DFT results

TASK run on monoclinic Zn2MoO4 (C2/c), uniaxial strain ε = +2.4% along [010] finished: hole effective mass mh* harmonically averaged over directions = 0.437 m₀
DFT-r2SCAN run on triclinic Sn2HfGe3Se12 (P1) (remark: doubtful) finished: hole effective mass mh* harmonically averaged over directions = 2.565 m₀
DFT-PBEsol run on rhombohedral GdAlH6 (R-3m) finished: hole effective mass mh* harmonically averaged over directions = 0.319 m₀, max. atomic spin moment ms = 6.765 μ_B
DFT-r2SCAN run on rhombohedral Mg2LaTaO6 (R-3), uniaxial strain ε = +2% along [11-20] (remark: doubtful) finished: hole effective mass mh* harmonically averaged over directions = 2.640 m₀
rVV10 run on triclinic C6H14F2N2O10Sn2 (P-1), pressurized to 2 GPa (remark: doubtful) finished: hole effective mass mh* harmonically averaged over directions = 2.696 m₀
DFT-r2SCAN run on orthorhombic In4AlP3Sb2 (Imm2) finished: hole effective mass mh* harmonically averaged over directions = 0.122 m₀, shear modulus (VRH average) = 30.32 GPa, Young's modulus E in the Hill approximation = 77.80 GPa, Poisson's ratio (Voigt–Reuss–Hill average) = 0.283, empirical Vickers hardness estimate = 4.578 GPa
DFT-PBEsol run on tetragonal Sr3In2O6 (I4/mmm), under biaxial strain of +1.5% in the (001) plane finished: hole effective mass mh* harmonically averaged over directions = 0.889 m₀, strain energy per atom = 4.688 meV per atom, mean biaxial stress (tension positive) = 3.330 GPa
DFT (LDA) run on rhombohedral GaSiSbN4 (R3) finished: hole effective mass mh* harmonically averaged over directions = 1.313 m₀
DFT-PBEsol run on MgHgZnS3 (P3m1) finished: hole effective mass mh* harmonically averaged over directions = 0.378 m₀, shear modulus (VRH average) = 19.82 GPa, Young's modulus E in the Hill approximation = 53.88 GPa, C11 = 90.16 GPa, C12 = 50.93 GPa
DFT-PBEsol run on In6Al3GaP10 (Pm), -4.5% biaxial strain in the (100) plane finished: hole effective mass mh* harmonically averaged over directions = 0.227 m₀, strain energy per atom = 46.78 meV per atom, mean biaxial stress (tension positive) = -7.317 GPa
r²SCAN+D3(BJ) run on monoclinic As2STe2 (P2/m) finished: hole effective mass mh* harmonically averaged over directions = 0.295 m₀
DFT-PBEsol run on monoclinic ZnCdSn4O6 (Pm), pressurized to 5 GPa finished: hole effective mass mh* harmonically averaged over directions = 1.469 m₀
DFT (LDA) run on C9Fe3O9Te2 (P-1) (remark: doubtful) finished: hole effective mass mh* harmonically averaged over directions = 3.974 m₀
DFT-r2SCAN run on triclinic CuZn2P2O8 (P-1) finished: hole effective mass mh* harmonically averaged over directions = 2.154 m₀, max. atomic spin moment ms = 0.680 μ_B
DFT-r2SCAN run on trigonal PbHgSe2 (P3m1) finished: hole effective mass mh* harmonically averaged over directions = 0.681 m₀
GLLB-SC run on tetragonal C2HgN2 (I-42d) finished: hole effective mass mh* harmonically averaged over directions = 3.063 m₀
DFT-r2SCAN run on triclinic Ga2In2Te5Se (P1) finished: hole effective mass mh* harmonically averaged over directions = 0.261 m₀
HSE06+D3 run on C18H10Cl2O2Se2 (P-1), at 2 GPa (remark: doubtful) finished: hole effective mass mh* harmonically averaged over directions = 4.077 m₀
DFT-PBEsol run on α-boric oxide, uniaxial strain ε = +1.5% along [0001] (remark: doubtful) finished: hole effective mass mh* harmonically averaged over directions = 3.327 m₀
DFT-PBEsol run on triclinic InTaO4 (indium orthotantalate) (P1) (remark: doubtful) finished: hole effective mass mh* harmonically averaged over directions = 6.106 m₀
DFT-PBEsol run on BaAl2ZrO6 (P21/c), at 10 GPa finished: hole effective mass mh* harmonically averaged over directions = 1.420 m₀
MS-B86bl run on trigonal In4Ga2Se5S (P3m1) finished: hole effective mass mh* harmonically averaged over directions = 0.308 m₀
DFT-r2SCAN run on monoclinic HfVO4 (C2/m), under biaxial strain of +1.6% in the (001) plane (remark: doubtful) finished: hole effective mass mh* harmonically averaged over directions = 3.616 m₀
rVV10 run on C8H26Al2N4 (P-1), at 1.5 GPa (remark: doubtful) finished: hole effective mass mh* harmonically averaged over directions = 2.914 m₀